{"compound": "Al₂O₃ on In₀.₅Ga₀.₅As(001) with cation termination", "system": "As atom (bonded to 1 Si at 2.41 Å, 1 Ga at 2.61 Å and 2 In at 2.67 to 2.73 Å; bonded to the added Si; 1.9 Å into the In0.5Ga0.5As from the interface) at a Ga dangling bond (backed by two As and one O) with Si in place of the Ga (charge +2; 0.9 Å into the In0.5Ga0.5As from the interface) in a stack", "method": "r2SCAN ΔSCF on HSE06 geometries", "remark": "atoms' shifts narrowly missed their lab check; one small model of the interface; the alloy is an ordered stand-in; includes a wider rearrangement of the stack; the defect has rebonded away from its first site", "As 3d CLS vs. the same atom with the defect absent [eV]": 0.94}
{"compound": "2×1-reconstructed (100) face of silicon with one hydrogen atom chemisorbed on every dimer atom", "system": "band of the Mo-O stretch of O bonded to Mo (one mode per cell) at the reacting site after the step Si-H* + MoOCl4 → Si-MoOCl3* + HCl, 1.2 nm² surface cell", "method": "rev-vdW-DF2", "remark": "not checked against measurements; the product may have lower forms", "per-cell infrared absorption intensity for light polarized normal to the surface [km/mol]": 0.0}
{"compound": "monoclinic hafnium dioxide", "space_group": "P2₁/c", "system": "tungsten incorporated on the hafnium sublattice paired with a vacancy on the oxygen sublattice, O site surrounded by 4 Hf atoms averaging 2.20 Å away, m_tot(q = +1) = 1 μB, m_tot(q = 0) = 2 μB", "method": "HISS", "remark": "the host also self-traps holes; such values missed their lab check", "emission linewidth at 0 K for hole capture by the 0 charge state [eV]": 0.50}
{"compound": "amorphous mixed oxide of indium, gallium and zinc in the atomic proportions 2:1:3", "system": "In atom (bonded to 5 O; 3.60 Å from the defect) at an O vacancy holding one H (charge +1; as H on metal; the missing O was bonded to 1 Ga and 2 Zn; nearest metals Ga at 1.8 Å, Zn at 1.9 Å, Zn at 2.1 Å, Zn at 2.9 Å and Ga at 3.3 Å)", "method": "DFT-r2SCAN", "remark": "not checked against measurements; a learned potential made the glass; without the cell's charged background, about 0.2 eV higher per unit of positive charge; with the core hole its sign may differ", "initial-state In 1s core-level binding energy shift relative to the In average in the defect-free film [eV]": 0.13, "initial-state In 1s core-level shift (CLS) from the same atom's binding energy in the pristine structure [eV]": 0.05}
{"compound": "the aqueous cleavage of the In-As bond of In(OH)2(H2O)-AsH2 (a cluster model of InAs) by HF", "system": "no further explicit waters, etchant at 1 mol/L, a path on which the metal first binds the new group", "method": "LC-ωPBE-D3(BJ)/SMD//B3LYP-D4", "remark": "this method missed its lab check; includes the metal's uptake of water; the metal may hold too few waters", "reactant-complex free energy at 25 °C, referenced to the free reactants [kJ mol⁻¹]": -28.5, "Gibbs free energy of TS1 relative to the separated reactants (2 H transfers) at 25 °C [kJ mol⁻¹]": 48.0, "Gibbs energy of the first intermediate relative to the separated reactants, with the bond whole and no new group other than water on the metal, 25 °C [kJ mol⁻¹]": 5.0, "Gibbs free energy of TS2 (In–F bond formation with H transfer) relative to the separated reactants at 25 °C [kJ mol⁻¹]": 31.0, "G(INT2) − G(separated reactants) at 25 °C (bond intact, new non-aqua ligand on the metal) [kJ mol⁻¹]": -7.7, "ΔG of the product complex vs. separated reactants (25 °C) [kJ mol⁻¹]": 12.4}
{"compound": "C in place of one Ti atom 3.1 Å below the Si/Ti-terminated TiSi(210) surface", "system": "axes b < c < a, C relaxes off the site", "method": "rev-vdW-DF2", "remark": "this method missed its lab check on pure metals", "reaction energy for C substitution on the Ti site, consuming CH₄(g) and producing 2 H₂(g) and Ti(s) [eV]": 5.17, "segregation energy relative to the equivalent site 5.1 Å below the surface (negative if this site is favored) [eV]": -0.30}
{"compound": "α-aluminium oxide", "space_group": "R-3c", "system": "rhenium incorporated on the aluminum sublattice, net spin moment: 1 μB for charge +3, 2 μB for charge +2", "method": "DFT-r2SCAN", "remark": "such barriers missed their lab check, and real ones can be far lower", "classical hole-capture energy barrier from the crossing of the configuration-coordinate curves, initial charge +2 [eV]": 0.05, "Marcus barrier for valence-band hole capture by the +2 charge state [eV]": 0.05}
{"compound": "hexagonal gallium(III) nitride", "system": "aluminum incorporated on the gallium sublattice paired with a vacancy on the gallium sublattice, net spin moment: 2 μB for charge -1, 1 μB for charge -2", "method": "DFT-r2SCAN", "remark": "such values missed their lab check", "emission FWHM at 0 K for electron capture in charge state -1 [eV]": 0.31, "emission linewidth at 0 K for hole capture by the -2 charge state [eV]": 0.31}
{"compound": "substrate-free (0001) slab of 6 cation planes cut from hexagonal La₂O₃ (space group P-3m1)", "system": "subsurface-doped with 1 Sc for La per 53 Å² cell (second cation layer), 2×2, clean, cell for indices 3.9 × 3.9 × 6.1 Å", "method": "r2SCAN on r2SCAN+rVV10 geometries", "remark": "not checked against measurements", "solution energy (taking up bixbyite Sc2O3 and giving off hexagonal La2O3) [eV per Sc]": 0.882, "doping-induced shift of the dopant-side vacuum level relative to the far-side vacuum level [eV]": 0.14}
{"compound": "CaMgSi₂O₆ with an amorphous structure", "system": "reaction Ca-O + HF → Ca-F + H-O of one molecule with one Ca-O bond, at one 2.36 Å bond picked as typical, with the attacked Ca bonded to 6 O, and the leaving O to 1 Si, 1 Mg and 1 Ca at angles of 104° and 129° to the bond, with the molecule beside it, before it reacts", "method": "r2SCAN+rVV10", "remark": "a learned potential made the glass; other bonds change too", "Ca(attacked)–O(leaving) distance [Å]": 2.37, "Ca–F distance (attacked atom to the molecule's F) [Å]": 2.54, "interatomic distance between the reacting molecule's F and the migrating H [Å]": 1.06, "leaving O–transferred H separation [Å]": 4.02}
{"compound": "a free-standing (11-20) film of 8 cation layers cut from hexagonal (P-3m1) La2O3", "system": "indexed on a 3.9 × 3.9 × 6.1 Å cell, with 2 H2O taken up on each face per 41 Å² cell", "method": "HSE06 on r2SCAN+rVV10 geometries", "remark": "not checked against measurements; sensitive to the arrangement of H; the k-mesh can miss a band edge", "χ (bulk CBM, two-surface average) [eV]": 0.16}
{"compound": "amorphous SiO2 with 4.1 OH per nm²", "system": "band of the rock of CH2 bonded to C and N (mixed with the rock of CH3 bonded to C; rock of CH3 bonded to N; the higher in wavenumber of 2 such; one mode per cell) at the reacting site before the step O-H* + (O)2Hf(NEtMe)2* → (O)3Hf(NEtMe)* + HNEtMe (earlier: Hf(NEtMe)4 binds at O-H and loses NEtMe as HNEtMe, then the grafted group loses NEtMe as HNEtMe to another O-H), 1.5 nm² cell", "method": "DFT-PBEsol", "remark": "not checked against measurements; one small patch, and a learned potential made the glass; rough, from few k-points", "infrared intensity per cell, sum of the two in-plane polarizations [km/mol]": 2.1}
{"compound": "bare Mo(110)", "system": "band of the Mo-O stretch of O bonded to C and Mo (one mode per cell) at the reacting site after the step W(CO)6 → W(CO)5* + CO*, 1.1 nm² cell", "method": "r2SCAN+rVV10", "remark": "such values missed their lab check in r2SCAN+rVV10; the product may have lower forms", "wave number (harmonic) [cm^-1]": 356}
{"compound": "(2×1) Ge(100) with one hydrogen atom chemisorbed on each atom of the surface dimers", "system": "etch step (*Ge)2(*GeH)GeF + F2(g) → (*Ge)(*GeH)GeF2 + *GeF (F2 breaking the Ge-Ge back bond), cell area 1.28 nm²", "method": "r2SCAN+rVV10", "remark": "its k-points omit Γ, so the gap may be too wide", "HOMO level of the slab before the etch step (E_vac = 0) [eV]": -5.22, "E_LUMO (slab, before reaction, vs. vacuum) [eV]": -3.83, "vacuum-aligned highest occupied level of the product slab, free of gaseous products [eV]": -5.59, "vacuum-referenced energy of the slab's lowest unoccupied state after reaction and desorption of any volatile product [eV]": -4.16}
{"compound": "m-zirconium oxide", "system": "palladium incorporated on the zirconium sublattice, net spin moment: 0 μB for charge -2, 1 μB for charge -3", "method": "DD-r2SCAN", "remark": "from an extrapolated curve; such barriers missed their lab check, and real ones can be far lower", "Eb,n (classical, CC diagram, q = -2 before capture) [eV]": 0.01}
{"compound": "ordered Hf₀.₅Zr₀.₅O₂", "space_group": "Pc", "system": "carbon incorporated on the oxygen sublattice paired with tantalum incorporated on the hafnium sublattice, ordered alloy, ground-state structure in each charge state", "method": "DFT-HSE06", "remark": "not checked against measurements", "Ω_rel for q = -1 with EF at the valence-band maximum [Å^3]": 2.9, "relaxation volume (charge state -1, electron reservoir at the CBM) [Å^3]": 1.1, "strain derivative of the defect formation energy, dE_f/dε, for biaxial tension in the (001) plane, q = -1, EF at the VBM [meV/%]": -30, "rate of change of formation energy with axial tensile strain, stress applied along [100] only, charge -1, electron chemical potential at the valence band maximum [meV/%]": 7}